| Crystal | Space group | Functional | Softest optical mode frequency at q = 0 (negative if unstable) [cm-1] | Orientationally averaged electronic relative permittivity ε_r,∞ | Directionally averaged long-wavelength refractive index |
|---|---|---|---|---|---|
| Sr4HfPbO8 (strontium hafnium lead oxide) | P2/m, No. 10 | DFT (r2SCAN) | 32.81 | 3.955 | 1.989 |